TaNbO5 (space group Pmc2_1, #26), -1.2% biaxial strain in the (010) plane / HSE06@PBE / calculated band gap: 4.64 eV
TaSi6C7 (space group R3m) / DFT-PBEsol / calculated band gap: 0.00 eV
AlGaN2 (space group P4/mmm, #123), +1% uniaxial strain along [110] / HSE06@PBE / calculated band gap: 2.32 eV
B12GeC2 (space group Cm, #8), +2.4% uniaxial strain along [001] / GLLB-SC / calculated band gap: 3.12 eV
Sc3InN4 (space group R-3m, #166), -1.5% uniaxial strain along [1-100] / DFT-PBE / calculated band gap: 0.60 eV
Al8Te3Se3S2 (space group Pm) / HSE06@PBE / calculated band gap: 1.57 eV
HfZrTiN3 (space group P3m1, #156), +0.75% biaxial strain in the (0001) plane / DFT-PBEsol / calculated band gap: 0.00 eV
Li5SbO (space group F-43m, #216), on the lattice of Li5BiO / PBE0@PBE / calculated band gap: 1.94 eV
MoTi (space group Pm-3m) / BLYP / calculated band gap: 0.00 eV
Sn4S7Se (space group R3m) / PBE0@PBE / calculated band gap: 2.46 eV
TaNbAsP (space group Imm2) / SCAN / calculated band gap: 0.00 eV
trigonal Se / DFT-PBE / calculated band gap: 0.46 eV; vs experiment: band gap 1.8 eV (298 K)